DD-PBE0 on HSE06 geometries predicts that the Mo_Si defect in 4H-carborundum (4H polytype, charge -1, spin 3/2, on the quasi-cubic site of Si, about Cs symmetry, nucleus: Si with 4 C at 1.84 to 1.90 Å, 3.09 Å from the atom with the most spin, mean of 2 alike) has a ∫(ρ↑ − ρ↓) dV over the atom's Voronoi cell of 0.063 electrons. r²SCAN ΔSCF on r²SCAN+rVV10 geometries gives a surface Pd atom (bonded to 9 Pd, and to C of the adsorbate; 0.2 Å above the adsorbate-free surface's top heavy atom; one of 2 alike) beside reacted InMe3 (split into CH3In (on Pd) and 2 × CH3 (on Pd)) on bare Pd(111) surface (0.95 nm⁻² coverage) (remark: its lab check passed, but had no case like this; other products may be lower) an EB(Pd 3d5/2) (EF = 0, calibrated to one experimental line) of 335.90 eV, a ΔBE(Pd 3d5/2) vs. the substrate peak of 0.81 eV, an initial-state component of the Pd 3d5/2 binding energy shift with respect to the substrate line of 0.32 eV and a final-state term of ΔEB(Pd 3d5/2) relative to the substrate peak of 0.49 eV. optB88-vdW//rev-vdW-DF2 predicts that H2 adsorbed on Al/Ni-terminated NiAl(110) precovered with 7.5 I per nm² (0.94 nm² cell) (remark: the same calculation in rev-vdW-DF2 missed its lab check on clean surfaces) has an adsorbate binding energy (negative = attractive) of -0.07 eV and a coverage-induced change in adsorption energy from the clean surface (positive if weaker) of -0.02 eV. GGA-PBEsol predicts that the band of the Mo-N stretch of N bonded to two C and Mo (mixed with the skeletal bend at Mo bonded to three N and Si; symmetric N-C stretch of CH3 bonded to N; one mode per cell) at the reacting site after the step Si-H* + Mo(NtBu)2(NMe2)2 → Si-Mo(NtBu)2(NMe2)* + HNMe2 on H-terminated Si(100)-(2×1) (one H per dimer atom) (cell area 1.2 nm²) (remark: not checked against measurements; the product may have lower forms) has an infrared band strength per cell for out-of-plane polarisation of 0.1 km/mol. binary-encounter-Bethe (BEB) theory on Hartree-Fock orbitals with an ωB97M-V threshold gives gaseous NEtMe (name: ethylmethylaminyl radical) (remark: not checked against measurements) an electron collisional ionisation rate coefficient in a Maxwellian plasma with kT_e = 2 eV of 1.7e-16 m³/s. r²SCAN+rVV10 gives wurtzite ZnO doped with 8.33% Ca on the cation sites (biaxially strained (+3%) (0001) film, single Zn₄₄Ca₄O₄₈ SQS, coherent polarization reversal through the layered hexagonal phase) a transition-state volume per cation of 22.76 Å3, a saddle-point c/a ratio of 1.374 and a calculated energy gap (at the transition state) of 1.72 eV. HSE gives the Hf_Si–Hf_Si center in alpha-quartz silicon(IV) oxide (charge +1, spin 1/2, about C1 symmetry, nucleus: Hf with 6 O at 1.90 to 2.84 Å, part of the defect, 2.14 Å from the atom with the most spin) a ∫(ρ↑ − ρ↓) dV over the atom's Voronoi cell of -0.020 electrons, a s-orbital spin population in the atom's PAW sphere of -0.001 electrons, a Np↑ − Np↓ in the atom's PAW sphere of -0.001 electrons and a Nd↑ − Nd↓ in the atom's PAW sphere of -0.021 electrons. RPBE predicts that Cu diffusion along the coincidence interface of Ru(0001) with N-terminated WC-type TaN(0001) (matched at 16:13 surface cells, rotated by 13.9°, TaN strained by 2.2% and 2.2%) (remark: the same calculation in r2SCAN missed its lab check; an idealized interface; not relaxed in its magnetic state) has an Ea along [21̄1̄0], with any defect formation energy included of 2.34 eV, an Ea along [011̄0], with any defect formation energy included of 2.34 eV, an activation energy in the easiest direction minus the bulk value of -2.10 eV and a lowest grain-boundary diffusion activation energy relative to bulk, including the segregation energy of -2.94 eV. r²SCAN+rVV10 gives an α-In₂Se₃-type monolayer of Ga₂S₂Se (S-Ga-Se-Ga-S from the bottom) (uniform polarization reversal, lattice kept fixed, initial structure has the fourfold metal at the bottom and the sixfold at the top, s = all-atom arc length along the path) (remark: not checked against measurements) a z of the middle anion minus the mean metal z at s = 2.11 Å of 0.00 Å. rev-vdW-DF2//r²SCAN+rVV10 predicts that the ligand transfer F* + SiHCl(CH3)2 → Cl* + SiHF(CH3)2, which hands Cl to a top Ga atom (originally bonded to 3 N and 3 F) on GaN (0001) slab carrying 0.75 F per top Ga (1.40 nm² surface cell) (remark: r2SCAN+rVV10 missed its lab check on barriers; a barrierless path may exist; a higher saddle may lie on the way; a more strongly bound state lies off this path; other bonds change too; the polar slab has an unscreened field) has an overall barrier including desorption (largest rise from any state to a later one) of 0.99 eV. DD-RSH-CAM predicts that the I_Se defect in 2H-molybdenum(IV) selenide (P6₃/mmc, No. 194) (remark: a charge may not be stable; this method missed its lab check) has a lowest stable charge state of -1 e. r²SCAN ΔSCF on r²SCAN+rVV10 geometries predicts that a C atom (bonded to 3 H and Hf, and to 3 Ru of the surface) of intact adsorbed HfCp2Me2 on bare Ru(0001) (coverage 0.99 per nm²) (remark: its lab check passed, but had no case like this; partly dissociated, with a bond stretched by over 18%) has an EB(C 1s) (EF = 0, calibrated to one experimental line) of 284.88 eV. HSE gives a regular Si atom (as a self-trapping site) near the interface of SiO2 on Si(001) (model 2) (2.2 Å into the amorphous SiO2 from interface 2, at a site bonded to 4 O, Fermi level at the VBM of Si) (remark: one site in one model; not checked against measurements) a formation energy of the 0 charge state from the as-built neutral site of 0.00 eV. HSE predicts that the Zr_Al–Zr_Al center in α-aluminum(III) oxide (charge +1, spin 1/2, about D3 symmetry, nucleus: Al with 6 O at 1.83 to 2.01 Å, 3.51 Å from the atom with the most spin, mean of 6 alike) (remark: the isotropic part lacks core polarization) has an isotropic hyperfine parameter a for ²⁷Al of 2.19 MHz and a ²⁷Al dipolar hyperfine coupling b (A∥ = a_iso + 2b) of 0.37 MHz. DD-PBE0 on r²SCAN+rVV10 geometries gives the 8-formula-unit SrHfO₃ perovskite supercell with 1 Zn substituted for Sr (at zero stress, in Pm) (remark: not checked against measurements) a calculated energy gap of 6.30 eV. LDA on r²SCAN+rVV10 geometries gives the Ru/o-Hf₀.₅Zr₀.₅O₂/Ru stack in short circuit ((111)-oriented Pca2_1 film, (0001)-oriented metal) (6 cation planes thick, ordered alloy, hcp Ru strained to fit the film, abrupt single-domain model, polarization relative to cubic fluorite, W replacing the metal in the top electrode's first plane, P pointing away from the top interface) (remark: not checked against measurements) an electric field in the film perpendicular to the interfaces (positive in the polarisation direction) of 3.0 MV/cm. DD-PBE0 on HSE06 geometries gives the C_O defect in hexagonal lanthanum sesquioxide (charge 0, spin 1, on the O site with 6 La at a mean 2.73 Å, about C2h symmetry, nucleus: O with 4 La at 2.34 to 2.44 Å, 5.07 Å from the atom with the most spin, mean of 4 alike) an isotropic hyperfine interaction with the oxygen-17 nucleus of -1.87 MHz, an electron–nuclear dipolar coupling constant T for ¹⁷O (A∥ = A_iso + 2T) of -0.73 MHz, a ¹⁷O quadrupolar coupling constant CQ of -0.49 MHz and a ∫(ρ↑ − ρ↓) dV over the atom's Voronoi cell of 0.008 electrons. r²SCAN on HSE06 geometries predicts that the Cu_Ga defect in gallium monophosphide (GaP) (charge 0, spin 1, about C3v symmetry, nucleus: P with 1 Cu at 2.31 Å and 3 Ga at 2.34 to 2.37 Å, 2.31 Å from the atom with the most spin, mean of 3 alike) (remark: sensitive to the k-mesh; the isotropic part lacks core polarization) has an isotropic component of the phosphorus-31 hyperfine tensor of 93.6 MHz and a b(³¹P) (A∥ = a + 2b) of 33.6 MHz. r²SCAN gives interfacial diffusion of Au along the Ti-terminated Cu(111)–TiN(111) coincidence boundary (4:3 supercell match, relative rotation 30°, with the strain (-2.4% and -2.4%) applied to TiN) (remark: this method missed its lab check; an idealized interface) an Ea along [1̄01], with any defect formation energy included of 1.47 eV and an Ea along [12̄1], with any defect formation energy included of 1.47 eV. RPBE//r²SCAN+rVV10 predicts that the etch step PF3(g) → F (on 2 Zr) + PF2 (on 1 O and 1 Zr), with the surface's Zr-O parted (PF3 breaking its P-F bond) on bare monoclinic ZrO2(001) (1.07 nm² cell) (remark: not checked against measurements; the surface is metastable, as it has a lower form) has a reactant adsorption energy before reaction (negative means binding) of 0.17 eV and an E(product) − E(separated reactants) of -1.85 eV. optB88-vdW//rev-vdW-DF2 predicts that the reaction NH2NH* → NH2* + NH* on Rh(100) (remark: the same calculation in rev-vdW-DF2 missed its lab check) has an activation energy (Ea) relative to the adsorbed reactant state of 0.50 eV. detailed balance with unit sticking on optB88-vdW//rev-vdW-DF2 gives Al(CH₃CH(CH₂)CH₃)Cl₂ adsorbed on Al-terminated D0₂₃-ZrAl₃(110) (remark: the same calculation in rev-vdW-DF2 missed its lab check on binding energies) a log10 of the rate constant for desorption in s⁻¹ at 200 °C of -3.9, a log10 of the rate constant for desorption in s⁻¹ at 300 °C of -0.1 and a log10 of the rate constant for desorption in s⁻¹ at 400 °C of 2.6. HSE06 ΔSCF on r²SCAN+rVV10 geometries predicts that a surface O atom (bonded to H and 2 Hf, and to Si of the adsorbate; 0.2 Å above the adsorbate-free surface's top heavy atom) beside the adsorbed product of the step O-H* + Si2Cl6 → O-Si(SiCl3)Cl2* + HCl (SiCl3 = trichlorosilyl) on hydroxylated monoclinic HfO2(001), with 7.6 bridging OH per nm² (coverage 0.95 per nm²) (remark: its lab check passed, but had no case like this; the product may have lower forms) has a BE(O 1s) relative to E_vac of the surface prior to adsorption (single-line experimental calibration) of 537.87 eV and a ΔBE(O 1s) vs. the substrate peak of 2.56 eV. ωB97X-D3(BJ) predicts that the transition state of the gas-phase ligand exchange Pt(CH3)3Cp + Zn(C2H5)2 → Pt(C2H5)(CH3)2Cp + Zn(C2H5)(CH3) (singlet path, step 2 of 2) has a distance between the Pt and C atoms whose bond is broken in the reaction of 2.32 Å, a Mayer bond order of the reaction's scissile Pt–C bond of 0.39, a distance between the Zn and C atoms whose bond is broken in the reaction of 3.11 Å, a Mayer bond order of the reaction's scissile Zn–C bond of 0.03, a Pt–C separation for the bond created by the reaction of 2.13 Å and a platinum-carbon bond order from Mayer analysis for the bond that the reaction forms of 0.85. r²SCAN+rVV10 on rescaled PBEsol geometries gives the open ledge with line direction [112̄] on the (111)-oriented surface of nickel disilicide (NiSi₂) (fluorite structure, unreconstructed, terraces terminated by a complete Si-Ni-Si trilayer, single-layer step, from vicinal (375) with terrace width 9.5 Å, third most stable edge termination in PBEsol at mid-range chemical potentials, lowest-coordinated atom 4-fold Ni, Si deficit of 1 per period relative to bulk plus terraces) (remark: this method missed its lab check) a step energy per repeat unit at the midpoint of the pure-element chemical potential limits of 1336 meV, a step formation energy β per unit length (chemical potentials halfway between the elemental limits) of 203.0 meV/Å, a step formation energy per period in the Ni-rich limit (μ_Ni of pure Ni) of 1065 meV and a step formation energy per period in the Si-rich limit (μ_Si of pure Si) of 1608 meV. transition-state theory with Eckart tunneling on PW6B95-D3(BJ)//ωB97X-D3(BJ) gives the gas-phase reaction Mo(MeCp)(CO)2(NO) + SiH(OSiH3)3 → MoH(CO)2(NO) + Si(OSiH3)3(cyclo[C(CH3)CHCHCHCH]) (second reactant: a molecular model of a hydride; surface modeled: silica) (remark: not checked against measurements) a log10 of the high-pressure-limit rate constant (cm³ molecule⁻¹ s⁻¹) at 100 °C of -51.1, a log10 of the high-pressure-limit rate constant (cm³ molecule⁻¹ s⁻¹) at 200 °C of -42.2, a log10 of the high-pressure-limit rate constant (cm³ molecule⁻¹ s⁻¹) at 300 °C of -37.4 and a log10 of the high-pressure-limit rate constant (cm³ molecule⁻¹ s⁻¹) at 400 °C of -34.4. ωB97M-V/SMD//B3LYP-D4 gives the aqueous cleavage of the Si-N bond of Si(OSiH3)2(NH2)-NHSiH3 (a cluster model of silicon oxynitride) by HO2⁻ (keeping its O-O bond) (3 additional explicit water molecules, 1 M etchant, associative mechanism) (remark: this method missed its lab check; probably overstates the barrier, as another protonated group would leave first; ωB97M-V's Si-N barriers are far below those from measured etch rates) a Gibbs free energy barrier at 25 °C (largest rise from the reactants or any preceding minimum, including off-path minima) of 39.4 kJ/mol, a log10 of the per-bond transition state theory rate in s⁻¹ at 25 °C in 1 M etchant of 5.9 and a log10 of the dilute-limit bimolecular TST rate constant per bond in M⁻¹ s⁻¹ at 25 °C of 6.2. PBEsol on r²SCAN geometries gives the Ca_Nb defect in niobium disilicide (NbSi₂) (P6₂22, No. 180) (rich limits from the elemental reference phases or the onset of spontaneous vacancy formation, neglecting secondary compound phases) (remark: not checked against measurements) a defect formation energy of dissolved Ca, Nb-rich chemical potentials, bulk Ca reference of 2.98 eV and a defect formation energy of dissolved Ca, Si-rich chemical potentials, bulk Ca reference of 1.00 eV. DFT-LDA gives wurtzite GaN co-doped with Li (8.33% of cation sites) and Ta (8.33% of cation sites) (zero stress, single Ga₄₀Li₄Ta₄N₄₈ SQS, homogeneous polarization switching via the nonpolar h-BN-like phase) (remark: not checked against measurements) a ΔEsw (switching barrier) of 261.1 meV per formula unit, a relative energy of the reversed state (initial state = 0, dopants not redistributed) of -6.8 meV per formula unit and a switched charge density along c divided by two (Ps) of 124.6 μC/cm². r²SCAN + defect scattering theory predicts that one extra Sb atom in cobalt disilicide (CoSi₂) (Fm3̄m, No. 225) (kick-out configuration on an Si site) (remark: not checked against measurements; less reliable, as a host atom has left its site; probably only metastable against splitting into two defects) has a specific residual resistivity (dilute limit) of 15.9 μΩ cm per at.%. LC-ωPBE-D3(BJ)/SMD//B3LYP-D4 gives the Si–Si bond-breaking reaction of NH₄⁺/F⁻ with Si(SiH₃)₂F-SiH₃, a cluster model for silicon, in water (extra explicit H2O: 3, etchant: 1 mol/L, preassociated, mechanism: associative) (remark: this method missed its lab check; no saddle was found, so a constrained structure stands in for it) a free energy of the second transition state (Si–Si bond breaking) with respect to the isolated reactants at 25 °C of 94.5 kJ/mol. r²SCAN+rVV10 gives the band of the antisymmetric N-H stretch of weakly hydrogen-bonded NH2 bonded to Si (2 modes per cell) at the reacting site after the step N-MoF5* + NH3 → N-MoF4(NH2)* + HF (earlier: MoF6 binds at N-H and loses F as HF; one surface proton had also moved) on (0001)-oriented β-Si₃N₄ with 6.0 NH₂ and 6.0 NH surface species per nm² (cell area 1.5 nm²) (remark: such values missed their lab check in r2SCAN+rVV10; the product may have lower forms) a harmonic vibrational frequency (intensity-weighted average) of 3602 1/cm and a vibrational wavenumber in the harmonic approximation with hydrogen exchanged for deuterium of 2654 1/cm.